DFT results

| Compound | Space group | Method | Lowest optical-branch frequency at the BZ center (negative for an imaginary mode) [1/cm] |
|---|---|---|---|
| InSbSnS | R3m | PET-MAD-S 1.6 (machine-learned potential) | 47.61 |
| YPd2Sb | P63/mmc | PBEsol | 65.14 |
| Tl₂HgBr₄ | C2/m | PET-MAD-S 1.6 (machine-learned potential) | 19.12 |
| ordered Cd₀.₂Zn₀.₈Se₀.₈Te₀.₂ | Imm2 | MACE-MPA-0+D3(BJ) (machine-learned potential) | 24.71 |